Computed values

bare β-Ga2O3 (010) surface, surface Ga atom (bonded to 3 O, and to C of the adsorbate; 0.1 Å above the adsorbate-free surface's top heavy atom) beside intact adsorbed acetylacetone (enol), at a coverage of 0.73/nm²
functional: r²SCAN+rVV10
remark: the surface is metastable, as it has a lower form; at best metastable, as a reacted form is lower; a bond of the surface opens
shortest Ga-O bond distance: 1.77 Å
maximum bond distance r_max(Ga–O): 2.03 Å
surface–adsorbate Ga–C bond length: 2.06 Å